Q: What does anisotropic Eliashberg theory in r2SCAN give for Sn2Te3 in P-3m1?
A: The superconducting transition temperature from anisotropic Eliashberg theory with the r2SCAN functional is 2.3 K.

Q: What does Eliashberg theory (on r2SCAN's linear response, with PBEsol's spin-orbit correction) give for rhombohedral Hf₃TiC₄ in #166 (spin-orbit: if heavy)?
A: The isotropic Eliashberg T_c is 0.0 K, the anisotropic Eliashberg T_c (r2SCAN, with any spin-orbit correction) is 0.0 K, the electron-phonon mass enhancement parameter λ is 0.20, the r2SCAN logarithmically averaged phonon energy ħω_log, with the spin-orbit coupling correction if any is 40.1 meV, the r2SCAN electronic specific heat coefficient γ, including any spin-orbit correction is 2.50 mJ/(mol K²) and the λ_ep⟨(ħω)²⟩ in r²SCAN, including any correction for spin–orbit coupling is 523 meV².

Q: What does DD-r2SCANH with spin-orbit coupling give for ZnBeTe2 in P-4m2?
A: The calculated band-gap energy is 2.48 eV.

Q: What does DFT-r2SCAN give for ScCrC2 in P63/mmc?
A: The E_form is -0.39 eV/atom.

Q: What does DFT-r2SCAN give for orthorhombic BaTa₂O₆ in #55?
A: The r2SCAN high-frequency relative permittivity is 4.51.

Q: What does DFT-r2SCAN give for orthorhombic Ga₂SnO₄ in #40?
A: The volume is 14.9 Å³ per atom.

Q: What does DFT-r2SCAN give for BeSiP2 in I-42d?
A: The rigidity modulus is 76 GPa and the E is 183 GPa.

Q: What does r2SCAN+U give for orthorhombic LiNiSnO₄ in #74 (remark: without scattering by spins)?
A: The BTE-calculated LTC along the a axis at room temperature using r2SCAN+U is 11.80 W/m·K, the lattice thermal conductivity along the b axis at room temperature (BTE, r2SCAN+U) is 9.74 W/m·K, the κ_L along c at room temperature (r2SCAN+U, phonon BTE) is 8.93 W/m·K, the phonon thermal conductivity κ_ph in the direction where it is highest, from the Boltzmann equation with r2SCAN+U at room temperature is 11.80 W/m·K and the directionally averaged isotopically pure lattice thermal conductivity κ_lat at room temperature from the Boltzmann transport equation with r²SCAN+U is 10.39 W/m·K.

Task: estimate the AMSET without the carriers' screening of phonons (r2SCAN's bands fitted to HSE06's, with spin-orbit coupling) result for tetragonal CuGaSiSe₄ in #82.
Answer: relative contribution of polar optical phonons to electron scattering in the pure crystal at 600 K 91 %, n-type power factor anisotropy at 600 K (AMSET, best-axis peak over worst-axis value at the same doping) 1.6, peak n-type thermoelectric power factor S²σ at 600 K along the most favorable axis, from AMSET 9.9 μW/(cm K²), electron conductivity σ_n at 600 K (10¹⁹ electrons/cm³, AMSET) 114 S/cm and electron mobility at n = 10¹⁹ cm⁻³ and 600 K (AMSET) 71 cm² V⁻¹ s⁻¹

Task: estimate the G₀W₀@r2SCAN result for M'-LuTaO₄ in #13.
Answer: G0W0 Fermi surface complexity factor for electrons 2.1, G0W0 electron effective mass along the lightest direction 1.40 m_e, G0W0 electron effective mass along the heaviest direction 3.39 m_e, assured electron complexity factor (G0W0) 2.1 and assured electron DOS mass m_de from one-shot GW 3.74 m_e

Q: What does DFT-r2SCAN give for Ti3Zn2Ga in Cmmm?
A: The bulk modulus B is 118 GPa.

Q: What does MPB, on r2SCAN with the gap of HSE06 give for monoclinic LiCa₂Nb₃O₁₀ in #14?
A: The shortest anomalous-dispersion wavelength λ_min of a waveguide is 625 nm.

Q: What does DFT-r2SCAN give for V-phase Sc₂AlSi₂?
A: The unscreened plasma frequency ω_p from the r²SCAN functional is 3.33 eV, the 300 K resistivity of 8-nm-wide square nanowires calculated with the r²SCAN functional is 45.3 μΩ cm, the electrical resistivity due to phonon scattering at 77 K, calculated with Ziman's formula and the r2SCAN functional is 2.36 μΩ cm, the Drude mean free time of electrons at room temperature from the r2SCAN functional is 16.5 fs, the phonon-limited TCR at room temperature is 0.408 % per K and the ρ_max/ρ_min over crystal directions in r2SCAN is 1.20.

Q: What does r2SCAN's bands fitted to HSE06's (with spin-orbit coupling) give for cubic GaP?
A: The HSE06 band gap of the underlying bands, including spin–orbit coupling is 2.25 eV.

Task: estimate the DFT-r2SCAN result for monoclinic LaAgSe₂(110) surface in #14.
Answer: surface energy 0.54 J/m^2

Q: What does DFT-r2SCAN give for tetragonal Sr₅Bi₂O₂(101) surface in #123 (remark: may be polar)?
A: The surface energy is 0.79 J/m^2.